Computed values

## MoSSe, 2D form, +1% biaxial strain in its plane
vdW-DF-cx results
m_h* (harmonic average over directions): 2.952 m0
energy relative to the unstrained structure: 2.919 meV per atom
mean in-plane stress (σ_xx + σ_yy)/2 (negative in compression): 1.518 N/m